Crystal	Space group	Case	Theory	Remark	Result
(Ca, Nb)-codoped t-ZrO₂ (P42/nmc) with dopants on 3.12% and 6.25% of cation sites, respectively	-	zero stress, one Zr₂₉Nb₂CaO₆₄ special quasirandom structure (SQS)	r2SCAN+rVV10	this method missed its lab check	energy relative to the polar Pca21 phase 16.2 meV per formula unit
wurtzite beryllium oxide	-	point defect Fe(Be)	DD-RSH-CAM	this method missed its lab check on levels	emission width at 300 K (electron capture at charge +1) 0.87 eV
aqueous cleavage of the Si-B bond of SiH2(OH)-BH3⁻ (a cluster model of boron-doped silicon) by acid hydrolysis with H3O⁺	-	reactants plus 3 explicit H2O, etchant conc. 1 M, direct non-adduct route	LC-ωPBE-D3(BJ)/SMD//B3LYP-D4	this method missed its lab check; the change with temperature is unreliable; probably too high, as the hydronium must stay beside the bond	log10 of the Eyring rate per bond in s⁻¹ (80 °C, 1 mol/L of etchant) 1.0; log10 of the Eyring rate per bond in s⁻¹ (160 °C, 1 mol/L of etchant) 1.6
a-HfO₂ with an areal OH density of 6.7 nm⁻²	-	recoil ejection of Hf(OH) from the surface, individual trajectory after a 14.71 eV surface-normal kick toward the vacuum on Hf(OH) as a whole, linked to the slab by 6 Hf–O bonds, its Hf located 2.22 Å below the uppermost atom, 1.19 nm² cell at 0 K	r2SCAN molecular dynamics	may be off, as the trajectory didn't conserve energy well; a learned potential made the glass	gain in potential energy (at 14.8 fs) 1.61 eV; gain in potential energy (at 28.3 fs) 2.94 eV; gain in potential energy (at 46.3 fs) 4.12 eV; gain in potential energy (at 64.3 fs) 6.22 eV; gain in potential energy (at 85.3 fs) 7.54 eV; gain in potential energy (at 112.3 fs) 8.07 eV
rutile TiO₂ with 2 Al_Ti and 1 V_O per 8-f.u. cell	-	most stable configuration found, (101)-oriented film pseudomorphic on SnO₂, P1 symmetry	GGA-PBEsol	not checked against measurements; the film keeps a shear from its dopants' order	strain imposed on the film's plane through the basal lattice constant (positive if tensile) 4.86 %; strain imposed on the film's plane through lattice constant c (positive if tensile) 8.95 %
InGaZnO4	P2/m	N on O's site next to a vacancy of In, Ga and Zn ordered in rows, charge -1, spin 1/2, on the In site with 6 O at a mean 2.19 Å and the O site with 1 Ga and 3 In at a mean 2.15 Å, about C1 symmetry, nucleus: Ga with 4 O at 1.83 to 2.09 Å and 1 N at 2.00 Å, 2.0 Å from the atom with the most spin	r2SCAN on HSE06 geometries	this charge is never the stable one; the isotropic part lacks core polarization; in a test radical the isotropic part was over 25% off the all-electron value	isotropic ⁶⁹Ga hyperfine coupling a -84.7 MHz; axial ⁶⁹Ga hyperfine coupling b (A∥ = a + 2b) 2.49 MHz
hydroxylated α-Al₂O₃(0001) surface with 15.3 bridging OH groups per nm²	-	band of the rock of CH3 bonded to Al (mixed with the bend of OH bonded to two Al; antisymmetric Al-C stretch of CH3 bonded to Al; the 3rd highest in wavenumber of 3 such; 7 modes per cell) at the reacting site after the step O-SiMe3* + Al2Me6 → O-Al2Me5* + SiMe4 (earlier: SiMe3(NMe2) binds at O-H and loses NMe2 as HNMe2), simulation cell of 1.4 nm²	r2SCAN+rVV10	the product may have lower forms; less sure, as it couples to atoms that were held	share of the named motion in the band 46 %
O vacancy near the amorphous-Al₂O₃/bixbyite-In₂O₃(001) interface	-	z = 4.1 Å into a-Al₂O₃ (z = 0 at interface 2), bonding neighbors: 3 Al	HSE06 hybrid DFT	one site in one model; one charge is only metastable; this method missed its lab check; includes rebonding	vertical level above valence band of bixbyite In2O3 (charge 0 to +1) 1.72 eV; relaxation energy after the vertical transition (charge 0 to +1) 2.12 eV; mass-weighted displacement ΔQ between the charge states (+1/0) 4.8 amu^½ Å
the reaction Al(CH3)2Cl* → Al(CH3)Cl* + CH3* on Al-terminated Al3Ta(110) precovered with 8.6 CH3O per nm²	-	1.4 nm² cell	harmonic transition-state theory on rev-vdW-DF2	this method missed its lab check on clean surfaces' barriers; the layer has a lower arrangement that the search missed; the surface itself rearranges; the layer rearranges into a higher form than its reference, and a lower one may exist; may be too fast, as any rise to the separated fragments isn't counted	log10 of the reaction probability per collision from the gas (300 °C, if the layer doesn't block it) -18.2
a regular Si-Si bond with added H near the interface of SiO2 on relaxed Si0.25Ge0.75(001)	-	0.7 Å into the Si0.25Ge0.75 from interface 2	HSE06 hybrid DFT	one site in one model; the passivant doesn't stay bonded at the defect; the defect moves or rebonds away from this site; its rebonding leaves an atom further out short of a bond; this method missed its lab check	transition level above valence band of Si0.25Ge0.75 (+1/-1) 0.39 eV
clean β-Ga₂O₃(010) surface	-	surface O atom (bonded to Ga, and to Mo of the adsorbate; 1.1 Å above the adsorbate-free surface's top heavy atom) beside reacted MoO2Cl2 (split into ClMoO2 (on Ga and O) and Cl (on Ga)), adsorbed at an areal density of 0.73/nm²	r2SCAN ΔSCF on r2SCAN+rVV10 geometries	its lab check passed, but had no case like this; the surface is metastable, as it has a lower form; other products may be lower	core-level O 1s binding energy (from the vacuum level of the adsorbate-free surface, calibrated to one measured line) 536.86 eV; core-level O 1s binding-energy shift (relative to the substrate's own line) 0.52 eV; initial-state part of the O 1s shift (relative to the substrate's own line) 0.87 eV; final-state (screening) part of the O 1s shift (relative to the substrate's own line) -0.35 eV
Ta(NMe2)5 adsorbed on bare GaN(10-10)	-	coverage 0.55 per nm², reacted: split into TaC8H24N4 (on Ga and N) and C2H6N (on Ga), 1 Ta-N bond opened	RPBE-D3//r2SCAN+rVV10	not checked against measurements; other products may be lower	reactive adsorption energy from the gas (negative if exothermic) -2.05 eV
porous organosilicate glass (SiCOH) with two methyl groups to three Si (modelled as Si27C18O45H54)	-	reaction Si-O + H2S → Si-SH + H-O of one molecule with one Si-O bond, lowest found in a search over such bonds	r2SCAN+rVV10	this method missed its lab check on reaction energies; the glass is a bond-switching model	reaction energy (from the free gas and the empty glass, negative if favourable) 0.17 eV
subsurface nitrogen occupying an interstitial position in Si-terminated tetragonal WSi₂(112)	-	weakest-bound of 8 N_ads per cell (9.7 nm⁻²) taken to its lowest-energy site with depth between 2.15 and 4.3 Å, the rest remaining N_ads	BEEF-vdW on rescaled rev-vdW-DF2 geometries	the same calculation in rev-vdW-DF2 missed its lab check on pure metals; the layer reconstructs the surface, and other reconstructions may be lower; reference state: metastable, as a structure with one of the layer's atoms under the surface lies lower	energy relative to N on the surface 2.73 eV
a-InZnO (In:Zn = 1:1)	-	O atom (bonded to 3 In; 1.61 Å from the defect) at an O vacancy (charge +2; the missing O was bonded to 4 In; nearest metals In at 2.2 Å, In at 2.3 Å, In at 2.4 Å, In at 2.8 Å and Zn at 3.2 Å)	r2SCAN meta-GGA	such values missed their lab check; a learned potential made the glass	quadrupole coupling C_Q of ¹⁷O 3.43 MHz; field-gradient asymmetry η 0.67
a-InZnO (In:Zn = 1:5)	-	Zn atom (bonded to 4 O; 3.98 Å from the defect) at an O vacancy with one H 3.5 Å away (charge -1; as H on metal; the missing O was bonded to 1 In and 3 Zn; the metals nearest to the vacant site are In at 1.6 Å, Zn at 1.9 Å, Zn at 2.6 Å, Zn at 2.6 Å and Zn at 3.0 Å)	HSE06 on r2SCAN geometries	such values missed their lab check; a learned potential made the glass; metals trap two of the electrons, and in HSE06 such forms are almost never as stable as charge +1; includes a lasting rearrangement of the glass	quadrupole coupling C_Q of ⁶⁷Zn 45.6 MHz